| Formula | Symmetry | Case | Theory | Remark | Result |
|---|---|---|---|---|---|
| rhombohedral aluminum carbide | - | +5.4% shear, axes [0001] and [112̄0] | r²SCAN | - | ⟨d_NN⟩ 1.957 angstrom; minimum distance from Al to its nearest neighbors 1.916 angstrom; longest Al–neighbour distance in the first coordination sphere 2.158 angstrom |
| GdTeSe₂O | P4/nmm, tetragonal | +3.6% shear, axes [100] and [001] | PBEsol | - | ⟨d_NN⟩ 2.516 angstrom; minimum distance from O to its nearest neighbors 2.293 angstrom; longest O–neighbour distance in the first coordination sphere 2.299 angstrom |
| FeGa₂AsS₃ | Cm, monoclinic | lattice fixed to that of Ga₂AlAsS₃ | r²SCAN | - | ⟨d_NN⟩ 2.274 angstrom; mean Fe-site bond distance (CN = 4) 2.332 angstrom |
| hexagonal zinc selenide | - | +1% axial strain along [112̄0] at fixed cross-section | r²SCAN | - | ⟨d_NN⟩ 2.459 angstrom; minimum distance from Zn to its nearest neighbors 2.459 angstrom; longest Zn–neighbour distance in the first coordination sphere 2.463 angstrom |
| gamma-TeO2 | P212121 | +4.5% shear strain between [010] and [001] | r²SCAN | - | ⟨d_NN⟩ 1.875 angstrom; minimum distance from O to its nearest neighbors 1.853 angstrom; longest O–neighbour distance in the first coordination sphere 2.087 angstrom |
| BiCdCs | P4/nmm, tetragonal | +5.4% shear, axes [100] and [001] | r²SCAN | - | ⟨d_NN⟩ 3.314 angstrom; minimum distance from Cd to its nearest neighbors 3.047 angstrom; longest Cd–neighbour distance in the first coordination sphere 3.092 angstrom |
| Hf3Au2 | I4/mmm | - | r²SCAN | doubtful | ⟨d_NN⟩ 2.890 angstrom |
| HfMgF₆ | C2/m, monoclinic | lattice fixed to that of MgTiF₆ | r²SCAN | - | ⟨d_NN⟩ 1.951 angstrom; mean Hf-site bond distance (CN = 6) 1.990 angstrom |